Computed values

r2SCAN gives cubic SrNb$_{31}$N$_{32}$ (Pm-3m, No. 221) a formation enthalpy of -1.09 eV per atom.
r2SCAN gives a (110)-oriented surface of tetragonal Nb$_4$MoSn$_2$Si (I4/mcm, No. 140) a WF of 4.68 eV.
r2SCAN+rVV10 gives orthorhombic mercuric bromoiodide (Cmc2$_1$, No. 36) a magnetization M of 0.00 μB/atom.
r2SCAN predicts that NbMo2O6 (P42/mnm) has a formation enthalpy of -2.30 eV per atom.
r2SCAN predicts that a (001)-oriented surface of monoclinic BaRu$_3$O$_9$ (P2$_1$/m, No. 11) has a specific surface energy of 0.51 J/m2.
r2SCAN predicts that the (101) surface of ZrTa5C5 (C2/m) has a specific surface energy of 1.99 J/m2.
r2SCAN gives Cd2V2O7 (C2/m) a modulus of rigidity (G) of 30 GPa and a Young's modulus E of 81 GPa.
evGW0 from r2SCAN gives tetragonal KMgP (P4/nmm, No. 129) a smallest direct gap from eigenvalue self-consistent GW0 of 3.19 eV.
r2SCAN predicts that $\mathrm{B_{i}}$ in orthorhombic La$_3$Ni$_2$Cu$_3$ (Cmcm, No. 63) (remark: with the framework broken) has a binding energy for single-B insertion of -0.57 eV.
r2SCAN gives Ni5Ge3 (C2/c) a spin polarization of the current (negative for minority spin) of 0.00 %, a lowest plasma frequency ω$_p$ along any direction of 3.19 eV, a largest principal plasma frequency of 3.65 eV, a ρλ figure of merit of 14.0 10⁻¹⁶ Ω m², a best-axis resistivity scaling figure of merit ρ$_0$ × λ of 12.8 10⁻¹⁶ Ω m² and a ρ × λ (worst-case axis) of 15.3 10⁻¹⁶ Ω m².
r2SCAN predicts that CuHg2BS4 (I-4) has a ρ of 6.53 g/cm3, an energy above the convex hull of competing phases of 35 meV atom⁻¹ and a cohesive energy of 3.15 eV per atom.
r2SCAN predicts that Mn7Fe (Fm-3m) has a minimum anti-site pair energy of -0.02 eV.
r2SCAN gives rhombohedral Mg$_8$CoAl$_{15}$O$_{32}$ (R-3m, No. 166) a calculated E$_g$ of 2.90 eV.
r2SCAN gives hexagonal Sc$_2$MgN (P6$_3$/mmc, No. 194) a modulus of rigidity (G) of 39 GPa and a Young's modulus E of 100 GPa.
r2SCAN predicts that hexagonal Hf$_2$Ta$_2$Al$_3$ (P6/mmm, No. 191) has a r²SCAN adsorption energy of F of -2.371 eV.
HSE06 predicts that triclinic NbSb$_3$O$_8$ (P1, No. 1) has a calculated minimum direct band gap of 3.25 eV, a calculated fundamental gap including spin–orbit effects of 3.24 eV, a ρ of 6.07 g/cm3 and an energy above the convex hull of competing phases of 3 meV atom⁻¹.
r2SCAN gives tetragonal Sr$_5$B$_4$TeO$_{14}$ (P4/mnc, No. 128) an electronic contribution to the dielectric constant from r2SCAN of 3.09.
In experiments on Ta (Im-3m), the density is 16600 kg/m³ (at STP) and the cohesive energy is 8.12 eV per atom (heat of sublimation). r2SCAN predicts that bcc elemental tantalum (treated as non-magnetic) has a ρ of 16.66 g/cm3, a cohesive energy of 7.95 eV per atom and a density of states at the Fermi energy of 1.225 per eV per atom.
a fit to the RPA's screening (on r2SCAN's bands) predicts that orthorhombic Cs$_2$CdTe$_2$ (Ibam, No. 72) has an inverse range of the dielectric screening of 1.10 Å⁻¹.
DD-r2SCANH with spin-orbit coupling gives cubic Bi$_3$ScO$_6$ (Ia-3, No. 206) a calculated E$_g$ of 3.29 eV.
HSE06 predicts that ZnBeSi2N4 (P21) has a magnetization M of 0.00 μB/atom.
r2SCAN predicts that a (013)-oriented surface of orthorhombic Ni$_7$Pt$_3$ (Pmm2, No. 25) has a specific surface energy of 2.00 J/m2.
r2SCAN gives a (113)-oriented surface of orthorhombic CeMg$_2$Rh (Cmcm, No. 63) a specific surface energy of 1.17 J/m2.
r2SCAN+rVV10 predicts that a (103)-oriented surface of tetragonal SbXe$_8$I$_7$F$_{56}$ (I4, No. 79) has a specific surface energy of 0.15 J/m2.